Compound	System	Theory	Remark	Result
bare ruthenium(0001)	(3-aminopropyl)triethoxysilane adsorbed, 1.01 nm² surface unit cell, gas-phase pressure of 10 Pa	transition-state theory on rev-vdW-DF2//r2SCAN+rVV10	this method missed its lab check on desorption; crowded by its periodic images	log10(θ) at adsorption-desorption equilibrium for the intact molecule, 250 °C, reactions ignored 0.0
amorphous SiO2 with 4.1 OH per nm²	tetrakis(dimethylamido)hafnium adsorbed on a full inhibitor layer of acetic acid (bound by AcOH + OH* → C2H3O2* + H2O; 3.4 per nm²), less one molecule per cell,, 1.45 nm² cell, gas at 10 Pa	transition-state theory on optB88-vdW//r2SCAN+rVV10	not checked against measurements; one patch of a glass that a learned potential made; the slab has a lower form; with estimated vibrations	log10(θ) at adsorption-desorption equilibrium for the intact molecule, 250 °C, reactions ignored -8.0
a-WO3 with 4.1 OH/nm² (W native oxide model)	MoCl5 adsorbed on a full inhibitor layer of bis(dimethylamino)dimethylsilane (bound by SiMe2(NMe2)2 + 2 H* → SiC4H13N* + C2H7N; 2.0 per nm²), less one molecule per cell,, 1.46 nm² surface unit cell, gas-phase pressure of 10 Pa	transition-state theory on HSE06-D3(BJ)//r2SCAN+rVV10	not checked against measurements; one patch of a glass that a learned potential made; with estimated vibrations	log10(θ) at adsorption-desorption equilibrium for the intact molecule, 400 °C, reactions ignored -0.3
Cu2O(100) with 5.6 bridging OH per nm² (a model of copper's native oxide)	HfCl4 adsorbed on a full inhibitor layer of (dimethylamino)trimethylsilane (bound by SiMe3(NMe2) + H* → SiC3H9* + C2H7N; 2.8 per nm²), less one molecule per cell,, 1.43 nm² cell, gas at 10 Pa	transition-state theory on rev-vdW-DF2//r2SCAN+rVV10	not checked against measurements; with estimated vibrations	log10(θ) at adsorption-desorption equilibrium for the intact molecule, 250 °C, reactions ignored -1.1
a-Al2O3 (7.2 OH/nm²)	tetrakis(dimethylamido)hafnium adsorbed on a full inhibitor layer of ethanol (bound by EtOH + OH* → C2H5O* + H2O; 5.4 per nm²), less one molecule per cell,, 1.11 nm² surface unit cell, gas-phase pressure of 10 Pa	transition-state theory on HSE06-D3(BJ)//r2SCAN+rVV10	not checked against measurements; one patch of a glass that a learned potential made; the slab has a lower form; with estimated vibrations	log10(θ) at adsorption-desorption equilibrium for the intact molecule, 250 °C, reactions ignored -7.0
bare tungsten(110)	bis(ethylcyclopentadienyl)ruthenium adsorbed on a full inhibitor layer of ethanol (bound by EtOH → C2H5O* + ½ H2; 6.7 per nm²), less one molecule per cell,, 1.48 nm² surface unit cell, gas-phase pressure of 10 Pa	transition-state theory on optB88-vdW//r2SCAN+rVV10	not checked against measurements; the reference layer relaxed to a lower form; with estimated vibrations	log10(θ) at adsorption-desorption equilibrium for the intact molecule, 250 °C, reactions ignored -8.0
clean C54-TiSi2(001)	trichloro(cyclopentadienyl)hafnium adsorbed, 1.57 nm² surface unit cell, gas-phase pressure of 10 Pa	transition-state theory on rev-vdW-DF2//r2SCAN+rVV10	not checked against measurements; includes a rearrangement of the surface; the slab has a lower form	log10(θ) at adsorption-desorption equilibrium for the intact molecule, 250 °C, reactions ignored 0.0
a-HfO2 (6.7 OH/nm²)	MoF6 adsorbed, 1.19 nm² surface unit cell, gas-phase pressure of 10 Pa	transition-state theory on ωB97M-V//r2SCAN+rVV10	not checked against measurements; includes a rearrangement of the surface; one patch of a glass that a learned potential made	log10(θ) at adsorption-desorption equilibrium for the intact molecule, 250 °C, reactions ignored 0.0
bare copper(111)	methoxo(methyl)bis(methylcyclopentadienyl)hafnium adsorbed on a full inhibitor layer of butylphosphonic acid (bound by BuPO3H2 → PC4H10O3* + ½ H2; 5.4 per nm²), 1.48 nm² surface unit cell, gas-phase pressure of 10 Pa	transition-state theory on r2SCAN+rVV10	not checked against measurements; with estimated vibrations	log10(θ) at adsorption-desorption equilibrium for the intact molecule, 250 °C, reactions ignored -10.4
NH2/NH-terminated amorphous Si3N4 (4.3 NH2/nm², 4.3 NH/nm²)	Mo(CO)6 adsorbed, 1.16 nm² surface unit cell, gas-phase pressure of 10 Pa	transition-state theory on HSE06-D3(BJ)//r2SCAN+rVV10	not checked against measurements; one patch of a glass that a learned potential made; the slab has a lower form	log10(θ) at adsorption-desorption equilibrium for the intact molecule, 250 °C, reactions ignored -7.3
a-TiO2 (4.1 OH/nm²)	tetrakis(dimethylamido)titanium adsorbed on a full inhibitor layer of (dimethylamino)trimethylsilane (bound by SiMe3(NMe2) + H* → SiC3H9* + C2H7N; 3.4 per nm²), less one molecule per cell,, 1.46 nm² surface unit cell, gas-phase pressure of 10 Pa	transition-state theory on rev-vdW-DF2//r2SCAN+rVV10	not checked against measurements; one patch of a glass that a learned potential made; with estimated vibrations	log10(θ) at adsorption-desorption equilibrium for the intact molecule, 250 °C, reactions ignored -8.8
bare TiN(100)	bis(tert-butylimido)bis(dimethylamido)molybdenum adsorbed on a full inhibitor layer of acetic acid (bound by AcOH → C2H3O2* + ½ H2; 5.6 per nm²), less one molecule per cell,, 1.78 nm² cell, gas at 10 Pa	transition-state theory on optB88-vdW//r2SCAN+rVV10	not checked against measurements; with estimated vibrations	log10(θ) at adsorption-desorption equilibrium for the intact molecule, 250 °C, reactions ignored -3.3
H-capped silicon (100)-(2×1) surface, one H on each atom of the dimers	SiH3Cl adsorbed, 1.18 nm² surface unit cell, gas-phase pressure of 10 Pa	transition-state theory on HSE06-D3(BJ)//r2SCAN+rVV10	not checked against measurements	log10(θ) at adsorption-desorption equilibrium for the intact molecule, 250 °C, reactions ignored -8.2